First-principles data

## trigonal SnGe$_5$Se$_5$Te [P3m1]
PET-MAD-S 1.6 (machine-learned potential) results
heat of formation: -0.17 eV atom⁻¹